Simulation summary

crystal; method; remark; r(Ru···Cl) of the scissile bond in the transition structure [Å]; abs(ν_imag) at the TS, rigid slab [cm⁻¹]; net Bader charge of the adsorbate at the transition state [e]; ZPE difference between transition state and initial state [eV]
dissociation of adsorbed RuCl4 into adsorbed RuCl3 and Cl on the Al/Ru-terminated RuAl(110) surface; rev-vdW-DF2; it probably has a faster way to split; 3.01; 104; -1.74; -0.02